- spinel ZnRh2O4(111) covered by zircon-type YVO4(110): r2SCAN+rVV10 with HSE06 band edges VBO (YVO4 relative to ZnRh2O4) -2.90 eV, CBO (YVO4 relative to ZnRh2O4) -1.38 eV